Computed values

compound; symmetry; case; theory; remark; result
monoclinic ZnNi4Sb; C2/m, no. 12; -; DFT-PBEsol; -; lowest optical phonon at the zone centre (negative if imaginary) 58.85 cm⁻¹
tetragonal Pt4Ru2Sc3Zr3; I4/mmm, no. 139; -; DFT (r2SCAN); -; lowest optical phonon at the zone centre (negative if imaginary) -29.17 cm⁻¹
Zn2ScPd3; P4/mmm; -; WC; -; volume 15.0 Å³/atom
rhombohedral COS; R3m, no. 160; -; HSE06+D3; -; volume 22.9 Å³/atom
tetragonal TiBaN2; P4/nmm, no. 129; -; DFT-PBEsol; -; calculated band gap 0.52 eV
monoclinic LiNaBF5; C2/c, no. 15; -; PET-MAD-S 1.6 (machine-learned potential); doubtful: the cell and its end members may not have kept one structure; energy of mixing from Li2BF5 and Na2BF5 in the I41/amd structure -0.662 meV/atom
Ta2GaC; R3m; -; rev-vdW-DF2; -; volume 14.2 Å³/atom
cubic PdIn7Au4; P-43m, no. 215; -; OFR2; -; density of states within about 0.4 eV of the Fermi level 0.408 states/eV per atom
PdSnS2; R-3m; -; WC; -; formation energy -0.40 eV/atom
tetragonal Nb2TaSb3; I4_1md, no. 109; -; DFT-PBEsol; -; volume 20.7 Å³/atom
orthorhombic WNbSi; Pnma, no. 62; -; DFT (r2SCAN); -; calculated band gap 0.00 eV
SnGeO4; I-4m2; -2.4% biaxial strain in the (001) plane, other dimensions held; DFT-PBEsol; -; calculated band gap 1.62 eV